DFT results

LiAg7O4 [R-3m, no. 166] was studied in MACE-MPA-0 (machine-learned potential), where its C44 equals 5.13 GPa, its Hill-averaged Poisson ratio equals 0.462, its polycrystalline P-wave velocity equals 3.200 km/s, its vt (polycrystal) equals 0.855 km/s and its Debye temperature from elastic constants equals 110.8 K.